First-principles data

PET-OMAD-S (machine-learned potential) run on Ta3Nb2W in Cmmm finished: transverse speed of sound in a polycrystal = 1.501 km/s, elastic Debye temperature = 196.2 K
r2SCAN run on SrAg2GeS4 in I222, no. 23 finished: transverse speed of sound in a polycrystal = 1.990 km/s, elastic Debye temperature = 234.9 K
PBEsol run on yttrium scandium aluminum nitride (YScAl2N4) in P2/m, no. 10 finished: transverse speed of sound in a polycrystal = 5.170 km/s, elastic Debye temperature = 779.4 K
MACE-MPA-0 (machine-learned potential) run on Cd3In2GaSb3S3 in Cm finished: transverse speed of sound in a polycrystal = 1.826 km/s, elastic Debye temperature = 195.8 K
rigid-ion Morse (force field) run on Mg2SiGeO6 in C2/m, no. 12 finished: transverse speed of sound in a polycrystal = 3.998 km/s, elastic Debye temperature = 641.5 K
PBEsol run on strontium bismuth tantalum oxide (Sr2BiTaO6) in C2/m, no. 12 finished: transverse speed of sound in a polycrystal = 2.631 km/s, elastic Debye temperature = 359.4 K
SevenNet-l3i5 (machine-learned potential) run on Ca4AsPF2 in Pmm2, no. 25 finished: transverse speed of sound in a polycrystal = 3.170 km/s, elastic Debye temperature = 371.4 K
PET-OMAD-S (machine-learned potential) run on ZrTiZn10 in C2/m finished: transverse speed of sound in a polycrystal = 2.572 km/s, elastic Debye temperature = 347.9 K